Simulation summary

Crystal; Symmetry; System; Method; Result
Nb5MoSn2; P-4m2; Nb-site vanadium (site 1 of 2), with 10% vanadium; HSE06; density of states N(E) averaged over approximately E_F ± 0.4 eV 0.766 states/eV per atom
Fe4Pt5Ni4; I4/m; (101) face, thickness t = 3.4 Å; r²SCAN; surface energy γ 2.14 J/m²